First-principles data

At the DFT (PBE) level, Cu1 Ga1 S1 Te1 (space group #24) ((010) in-plane biaxial strain of -2.4%, no out-of-plane cell relaxation) shows a nearest-neighbor distance averaged over all atoms of 2.381 angstrom, a shortest Te–neighbor distance in the first coordination shell of 2.561 angstrom and a longest center-to-vertex distance in the Te coordination polyhedron of 2.586 angstrom. According to rev-vdW-DF2, ordered Sn0.5Ge0.5Se (space group #31) ((010) in-plane biaxial strain of -2.25%, no out-of-plane cell relaxation) has a nearest-neighbor distance averaged over all atoms of 2.691 angstrom, a shortest Sn–neighbor distance in the first coordination shell of 2.794 angstrom and a longest center-to-vertex distance in the Sn coordination polyhedron of 2.795 angstrom. According to DFT (PBEsol), Cu9 Ni1 (space group #187) ([11-20] axis strained by +2%, remaining dimensions unchanged) has a nearest-neighbor distance averaged over all atoms of 2.510 angstrom, a shortest Ni–neighbor distance in the first coordination shell of 2.494 angstrom and a longest center-to-vertex distance in the Ni coordination polyhedron of 2.554 angstrom. At the DFT (PBE) level, rock-salt HfN (space group #225) (at the lattice parameters of ScN) shows a nearest-neighbor distance averaged over all atoms of 2.256 angstrom and a mean distance between the hafnium site and the 6 closest atoms of 2.256 angstrom.